compound & space group & case & functional & result \\
\hline
Mg2Cr3O8 & P63mc & - & HSE06 & formation energy -2.2 eV per atom \\
Pr2IrSi3 & #191 & (0001) facet & r²SCAN & surface energy 1.6 J/m² \\